The (110) surface of Ir3Ni (P4/mmm) (5.7 Å film) was studied in r2SCAN, where its electronic DOS in a window of about ±0.2 eV centered on the Fermi energy equals 1.273 states/eV per atom.
Within r2SCAN, the (10-10) surface of pentacopper silicide (Cu5Si) (P-62m, #189) (thickness t = 7.6 Å) (remark: doubtful) is found to have an electronic DOS in a window of about ±0.2 eV centered on the Fermi energy of 0.372 states/eV per atom.